Simulation summary

| formula | case | theory | remark | log10 θeq of the intact molecule at 250 °C, neglecting reactions |
|---|---|---|---|---|
| a-SiO2 (4.1 OH/nm²) | bis(2,4-dimethylpentadienyl)ruthenium adsorbed on a full inhibitor layer of acetic acid (bound by AcOH + OH* → C2H3O2* + H2O; 3.4 per nm²), less one molecule per cell,, supercell area 1.45 nm², p_gas = 10 Pa | transition-state theory on optB88-vdW//r2SCAN+rVV10 | not checked against measurements; one patch of a glass that a learned potential made; the slab has a lower form; with estimated vibrations | -5.7 |
| bare tungsten(110) | Mo(CO)6 adsorbed on a full inhibitor layer of butyltrihydroxysilane (bound by Si(nBu)(OH)3 → SiC4H11O3* + ½ H2; 5.4 per nm²), less one molecule per cell,, supercell area 1.48 nm², p_gas = 10 Pa | transition-state theory on rev-vdW-DF2//r2SCAN+rVV10 | not checked against measurements; the reference layer relaxed to a lower form; with estimated vibrations | -8.8 |
| a-Si3N4 with 4.3 NH2/nm² and 4.3 NH/nm² | pinacolborane adsorbed, supercell area 1.16 nm², p_gas = 10 Pa | transition-state theory on rev-vdW-DF2//r2SCAN+rVV10 | not checked against measurements; one patch of a glass that a learned potential made; the slab has a lower form | -6.9 |